Simulation summary

tetragonal Y<sub>5</sub>AuCu<sub>4</sub> (1 1 0) in P4/mmm, d<sub>slab</sub> = 9.8 Å | r2SCAN meta-GGA | surface energy: 1.1 J/m²